DFT results

Task: estimate the r2SCAN meta-GGA result for BaHgF4 [C2/c].
Answer: Vzz at the Ba nucleus 1.19 ×10²¹ V/m², Ba quadrupolar asymmetry parameter ηQ 0.08, size of the Ba NMR quadrupolar coupling CQ 6.79 MHz and highest nuclear quadrupole resonance frequency of barium 3.40 MHz

Task: estimate the r2SCAN meta-GGA result for PdPtAu2Sn6 [P21/c].
Answer: Vzz at the Pd nucleus 2.18 ×10²¹ V/m², Pd quadrupolar asymmetry parameter ηQ 0.67, size of the Pd NMR quadrupolar coupling CQ 34.7 MHz and highest nuclear quadrupole resonance frequency of palladium 9.71 MHz

Q: What does r2SCAN+rVV10 give for SrCaPbBr6 [P42nm]?
A: The Vzz at the Sr nucleus is 1.62 ×10²¹ V/m², the Sr quadrupolar asymmetry parameter ηQ is 0.81, the size of the Sr NMR quadrupolar coupling CQ is 12.0 MHz, the highest nuclear quadrupole resonance frequency of strontium is 1.89 MHz, the Vzz at the Ca nucleus is -0.64 ×10²¹ V/m² and the Ca quadrupolar asymmetry parameter ηQ is 0.37.

Q: What does r2SCAN+U+rVV10 give for AgVI3 [R-3]?
A: The Vzz at the Ag nucleus is 14.1 ×10²¹ V/m², the Ag quadrupolar asymmetry parameter ηQ is 0.00, the Vzz at the V nucleus is 0.165 ×10²¹ V/m², the V quadrupolar asymmetry parameter ηQ is 0.00, the size of the V NMR quadrupolar coupling CQ is 0.208 MHz and the highest nuclear quadrupole resonance frequency of vanadium is 0.044 MHz.

Q: What does r2SCAN meta-GGA give for La3Rh2Si4 [C2/m]?
A: The Vzz at the Rh nucleus is 9.91 ×10²¹ V/m² and the Rh quadrupolar asymmetry parameter ηQ is 0.91.

Task: estimate the r2SCAN meta-GGA result for Sr3Ag3Zn [C2/m].
Answer: Vzz at the Zn nucleus 2.38 ×10²¹ V/m², Zn quadrupolar asymmetry parameter ηQ 0.04, size of the Zn NMR quadrupolar coupling CQ 7.01 MHz and highest nuclear quadrupole resonance frequency of zinc 2.10 MHz

Task: estimate the r2SCAN meta-GGA result for Rh2MnAl [P4/mmm].
Answer: Vzz at the Al nucleus -0.45 ×10²¹ V/m², Al quadrupolar asymmetry parameter ηQ 0.03, size of the Al NMR quadrupolar coupling CQ 1.60 MHz and highest nuclear quadrupole resonance frequency of aluminum 0.479 MHz

Task: estimate the r2SCAN+rVV10 result for AgCuAs2Se4 [Fmm2].
Answer: Vzz at the Ag nucleus 4.14 ×10²¹ V/m², Ag quadrupolar asymmetry parameter ηQ 0.50, Vzz at the Cu nucleus -1.58 ×10²¹ V/m², Cu quadrupolar asymmetry parameter ηQ 0.29, size of the Cu NMR quadrupolar coupling CQ 8.41 MHz and highest nuclear quadrupole resonance frequency of copper 4.26 MHz

Task: estimate the r2SCAN meta-GGA result for NH4Li2Be2F7 [Pnma].
Answer: Vzz at the Li nucleus -0.066 ×10²¹ V/m², Li quadrupolar asymmetry parameter ηQ 0.49, size of the Li NMR quadrupolar coupling CQ 0.064 MHz, highest nuclear quadrupole resonance frequency of lithium 0.033 MHz, Vzz at the Be nucleus 0.162 ×10²¹ V/m² and Be quadrupolar asymmetry parameter ηQ 0.70

Task: estimate the r2SCAN meta-GGA result for Ta5Mn4P4 [I4/m].
Answer: Vzz at the Mn nucleus 1.37 ×10²¹ V/m², Mn quadrupolar asymmetry parameter ηQ 0.44, size of the Mn NMR quadrupolar coupling CQ 10.9 MHz, highest nuclear quadrupole resonance frequency of manganese 3.16 MHz, Vzz at the P nucleus 2.05 ×10²¹ V/m² and P quadrupolar asymmetry parameter ηQ 0.43

Task: estimate the r2SCAN+rVV10 result for KTl2RhCl6 [P21/c].
Answer: Vzz at the Rh nucleus -0.79 ×10²¹ V/m² and Rh quadrupolar asymmetry parameter ηQ 0.10

Q: What does r2SCAN+rVV10 give for FrGdMnSe3 [Cmcm]?
A: The Vzz at the Fr nucleus is 14.6 ×10²¹ V/m², the Fr quadrupolar asymmetry parameter ηQ is 0.34, the Vzz at the Gd nucleus is 6.19 ×10²¹ V/m², the Gd quadrupolar asymmetry parameter ηQ is 0.47, the size of the Gd NMR quadrupolar coupling CQ is 190 MHz and the highest nuclear quadrupole resonance frequency of gadolinium is 98.6 MHz.

Q: What does r2SCAN meta-GGA give for Cu2NiSi [I-4m2]?
A: The Vzz at the Ni nucleus is 1.75 ×10²¹ V/m², the Ni quadrupolar asymmetry parameter ηQ is 0.00, the size of the Ni NMR quadrupolar coupling CQ is 6.84 MHz, the highest nuclear quadrupole resonance frequency of nickel is 3.42 MHz, the Vzz at the Si nucleus is -0.43 ×10²¹ V/m² and the Si quadrupolar asymmetry parameter ηQ is 0.00.

Task: estimate the r2SCAN meta-GGA result for LaIr3Ga2 [P6/mmm].
Answer: Vzz at the La nucleus 6.38 ×10²¹ V/m², La quadrupolar asymmetry parameter ηQ 0.00, size of the La NMR quadrupolar coupling CQ 31.8 MHz, highest nuclear quadrupole resonance frequency of lanthanum 6.81 MHz, Vzz at the Ga nucleus -8.24 ×10²¹ V/m² and Ga quadrupolar asymmetry parameter ηQ 0.00

Q: What does r2SCAN meta-GGA give for Ti3CuAl2N [Fd-3m]?
A: The Vzz at the Ti nucleus is -4.41 ×10²¹ V/m², the Ti quadrupolar asymmetry parameter ηQ is 0.12, the size of the Ti NMR quadrupolar coupling CQ is 26.3 MHz, the highest nuclear quadrupole resonance frequency of titanium is 5.64 MHz, the Vzz at the Cu nucleus is 0.74 ×10²¹ V/m² and the Cu quadrupolar asymmetry parameter ηQ is 0.00.

Q: What does r2SCAN meta-GGA give for Y5Tl3 [P63/mcm]?
A: The Vzz at the Tl nucleus is 39.6 ×10²¹ V/m² and the Tl quadrupolar asymmetry parameter ηQ is 0.11.

Task: estimate the r2SCAN meta-GGA result for Zr2RhAl [Amm2].
Answer: Vzz at the Rh nucleus 7.11 ×10²¹ V/m², Rh quadrupolar asymmetry parameter ηQ 0.10, Vzz at the Al nucleus 2.08 ×10²¹ V/m², Al quadrupolar asymmetry parameter ηQ 0.33, size of the Al NMR quadrupolar coupling CQ 7.39 MHz and highest nuclear quadrupole resonance frequency of aluminum 2.17 MHz

Q: What does r2SCAN+U give for TlSrMoF6 [P-31c]?
A: The Vzz at the Mo nucleus is 2.12 ×10²¹ V/m², the Mo quadrupolar asymmetry parameter ηQ is 0.00, the size of the Mo NMR quadrupolar coupling CQ is 1.13 MHz, the highest nuclear quadrupole resonance frequency of molybdenum is 0.339 MHz, the Vzz at the F nucleus is 6.98 ×10²¹ V/m² and the F quadrupolar asymmetry parameter ηQ is 0.25.

Task: estimate the r2SCAN meta-GGA result for Tb3Co2Ge3 [Cmcm].
Answer: Vzz at the Co nucleus -5.78 ×10²¹ V/m², Co quadrupolar asymmetry parameter ηQ 0.86, size of the Co NMR quadrupolar coupling CQ 58.7 MHz and highest nuclear quadrupole resonance frequency of cobalt 11.6 MHz

Q: What does r2SCAN+rVV10 give for AuAlSe2 [P21/m]?
A: The Vzz at the Al nucleus is -2.18 ×10²¹ V/m², the Al quadrupolar asymmetry parameter ηQ is 0.25, the size of the Al NMR quadrupolar coupling CQ is 7.74 MHz and the highest nuclear quadrupole resonance frequency of aluminum is 2.29 MHz.

Q: What does r2SCAN meta-GGA give for Au3Ga [Cmcm]?
A: The Vzz at the Ga nucleus is 3.15 ×10²¹ V/m², the Ga quadrupolar asymmetry parameter ηQ is 0.53, the size of the Ga NMR quadrupolar coupling CQ is 13.0 MHz and the highest nuclear quadrupole resonance frequency of gallium is 6.80 MHz.

Task: estimate the r2SCAN meta-GGA result for GaZr5S8 [C2/m].
Answer: Vzz at the Ga nucleus -4.19 ×10²¹ V/m², Ga quadrupolar asymmetry parameter ηQ 0.29, size of the Ga NMR quadrupolar coupling CQ 17.3 MHz and highest nuclear quadrupole resonance frequency of gallium 8.78 MHz

Task: estimate the r2SCAN meta-GGA result for AgAlSiO4 [R3c].
Answer: Vzz at the Ag nucleus 17.9 ×10²¹ V/m², Ag quadrupolar asymmetry parameter ηQ 0.01, Vzz at the Al nucleus -1.23 ×10²¹ V/m², Al quadrupolar asymmetry parameter ηQ 0.02, size of the Al NMR quadrupolar coupling CQ 4.34 MHz and highest nuclear quadrupole resonance frequency of aluminum 1.30 MHz

Task: estimate the r2SCAN meta-GGA result for MgMn4P2 [Cmmm].
Answer: Vzz at the Mg nucleus -1.59 ×10²¹ V/m², Mg quadrupolar asymmetry parameter ηQ 0.03, size of the Mg NMR quadrupolar coupling CQ 7.66 MHz, highest nuclear quadrupole resonance frequency of magnesium 2.30 MHz, Vzz at the P nucleus 5.31 ×10²¹ V/m² and P quadrupolar asymmetry parameter ηQ 0.01